DFT results

HSE06@PBE gives an isolated sheet of InGaSSe (R3m) (3 layers) an ionization potential of 6.04 eV.